First-principles data

Formula  System  Functional  Remark  Mixing energy relative to isostructural MnPSe3 and MnPS3 sheets [meV/atom]
Mn2P2Se5S  2D sheet  GGA-PBEsol  not the ground state; doubtful: the cell and its end members may not have kept one structure  2.212